Simulation summary

MnGeO₃ (#51) / r²SCAN+U / Ge NQCC (absolute value) 18.3 MHz / highest Ge NQR frequency 2.98 MHz
Y₄Sb₃S (#65) / r²SCAN+rVV10 / plasma frequency ωp 3.60 eV / √⟨v_F²⟩ 7.50 ×10⁵ m/s / resistivity–mean free path product (ρλ) 28.5 ×10⁻¹⁶ Ω m² / min. plasma freq. 3.54 eV / max. plasma freq. 3.65 eV / ρ × λ (best axis) 27.6 ×10⁻¹⁶ Ω m²
YMgNi (C2/m) / r²SCAN / free-carrier plasma energy without interband screening 3.85 eV / smallest principal value of unscreened ħω_p 3.17 eV / ħω of the lowest plasmon 12.20 eV / negative of the ratio of the real to the imaginary part of the permittivity at 633 nm 0.49 / solar absorptance αs (opaque) 37 % / daylight transmission at 10 nm thickness 30 %
Sc₅ZrC₄ (#12) / r²SCAN / C46 -4.9 GPa
CaPaUS6 (P-31c) / r²SCAN+rVV10 / EFG Vzz (Ca) 0.50 ×10²¹ V/m² / electric field gradient asymmetry η at the calcium nucleus 0.00 / Ca NQCC (absolute value) 0.495 MHz / highest Ca NQR frequency 0.106 MHz / EFG Vzz (S) 0.66 ×10²¹ V/m² / electric field gradient asymmetry η at the sulfur nucleus 0.73
Mg₄RhCu₃ (#123) / r²SCAN / C11 163 GPa / C12 19.8 GPa / C13 79.5 GPa / C33 105 GPa / C44 68.7 GPa / C66 9.3 GPa
Sc2Ir3Ga (P63/mmc) / r²SCAN / mean net atomic charge of Sc from Bader analysis 1.63 e / mean net atomic charge of Ir from Bader analysis -1.24 e / mean net atomic charge of Ga from Bader analysis 0.48 e
NH₄MgBr₃ (#173) / r²SCAN+rVV10 / closest N–H contact distance 1.02 Å / closest H–Br contact distance 2.41 Å / closest Mg–Br contact distance 2.66 Å
MgTiAuZn (#216) / r²SCAN / Ti 3d PDOS per atom integrated over occupied states 3.2 / centre of gravity of the occupied Ti 3d states with respect to the Fermi energy -1.92 eV / Au 5d PDOS per atom integrated over occupied states 9.6 / centre of gravity of the occupied Au 5d states with respect to the Fermi energy -5.62 eV / Zn 3d PDOS per atom integrated over occupied states 10 / centre of gravity of the occupied Zn 3d states with respect to the Fermi energy -7.78 eV
Y₁₂Ni₆Bi (#204) / r²SCAN / Y 4d PDOS at EF (states/eV/Y atom) 0.86 / Ni 3d PDOS at EF (states/eV/Ni atom) 0.46 / Bi 6s PDOS at EF (states/eV/Bi atom) 0.046 / Bi 6p PDOS at EF (states/eV/Bi atom) 0.26
K₂CuMnSe₄ (#70) / r²SCAN+rVV10 / Cu NQCC (absolute value) 1.94 MHz / highest Cu NQR frequency 0.973 MHz / EFG Vzz (Mn) 0.53 ×10²¹ V/m² / electric field gradient asymmetry η at the manganese nucleus 0.02 / Mn NQCC (absolute value) 4.25 MHz / highest Mn NQR frequency 1.27 MHz
PtGa₂I₄Br₄ (#12) / r²SCAN+rVV10 / closest Ga–Br contact distance 2.29 Å / closest Pt–I contact distance 2.61 Å
C₆H₂₀N₂O₉Pt (#2) / r²SCAN+rVV10 / b-axis hole mass mh,b 15 m_e
FrLi₂As (#59) / r²SCAN+rVV10 shifted to the HSE06 gap / refractive index extrapolated to infinite wavelength 2.52 / ε∞ 6.37 / optical constant n at 589 nm 2.91 / double refraction at long wavelengths 0.209 / birefringence at 589 nm 0.376 / photon energy hν at the 1 per micron onset of direct absorption 1.53 eV
CaCu₂Si (#166) / r²SCAN / G 37.7 GPa / modulus of elasticity 96.9 GPa / Poisson's ratio ν 0.28 / density ρ 4.54 g/cm^3 / K 69.7 GPa / universal anisotropy 3.6
CaGa2O4 (P21/c) / r²SCAN / valence-band separation Ev1 − Ev2 0.00 eV
Cu₈As₂P (#71) / r²SCAN / absorption cross section per unit volume of a small sphere in water from 400 to 700 nm 17 μm²/μm³ / absorption cross section per unit volume of a small sphere in water from 700 to 1350 nm 6.2 μm²/μm³
YCu₈Zn₃ (#156) / r²SCAN / formation enthalpy -0.07 eV per atom
SrRhPF (#129) / r²SCAN / magnetization 0.061 T / P(EF) 32 %
Y₂Cu₃Ga (#44) / r²SCAN / CIE L* 84 / a* (CIELAB colour) -4 / b* (CIELAB color) 20 / C* (CIELAB color) 21
MgRh6Zn (C2/m) / r²SCAN / real part of the relative permittivity at 633 nm -13 / ε″(633 nm) 38
La₄Ge₂Bi (#122) / r²SCAN / mean La spin magnetic moment including the spin polarization it induces 0.18 μB
Ni₂RhTe₂ (#11) / r²SCAN / net spin moment 0.00 μ_B/atom
Li₂NiNpO₆ (#1) / r²SCAN+U / computed Eg (direct) 0.60 eV / bandgap calculated with spin–orbit coupling (SOC) 0.54 eV
Mg₃Ag₂Ga₄Al₂ (#164) / r²SCAN / Al 3p PDOS per atom integrated over occupied states 1.9 / centre of gravity of the occupied Al 3p states with respect to the Fermi energy -3.97 eV
TiCu₄ZnAl₂ (#141) / r²SCAN / mean net atomic charge of Ti from Bader analysis 1.32 e / mean net atomic charge of Cu from Bader analysis -1.04 e / mean net atomic charge of Zn from Bader analysis 0.24 e / mean net atomic charge of Al from Bader analysis 1.29 e
Cu3Zn4Ga (Pmma) / r²SCAN / Ga 4p PDOS per atom integrated over occupied states 3.4 / centre of gravity of the occupied Ga 4p states with respect to the Fermi energy -4.32 eV
Rb2BaP4O12 (I-4) / r²SCAN / O 2p PDOS per atom integrated over occupied states 5.1 / normalized first moment of the occupied O 2p projected density of states about the VBM -2.22 eV
Li₂PbSnBr₆ (#146) / r²SCAN+rVV10 / mean net atomic charge of Li from Bader analysis 0.91 e / mean net atomic charge of Pb from Bader analysis 1.22 e / mean net atomic charge of Sn from Bader analysis 1.21 e / mean net atomic charge of Br from Bader analysis -0.71 e
C₁₆H₉CrMnO₇ (#2) / r²SCAN+rVV10 / C 2p PDOS per atom integrated over occupied states 2.6 / normalized first moment of the occupied C 2p projected density of states about the VBM -5.74 eV / O 2p PDOS per atom integrated over occupied states 4.4 / normalized first moment of the occupied O 2p projected density of states about the VBM -6.46 eV
Y₂Mo₃O₁₂ (#32) / r²SCAN / C11 75.1 GPa / C12 15.9 GPa / C13 31.2 GPa / C22 86.9 GPa / C23 33.3 GPa / C33 114 GPa
RbBiTe2 (R-3m) / r²SCAN+rVV10 / closest Bi–Te contact distance 3.16 Å / closest Rb–Te contact distance 3.63 Å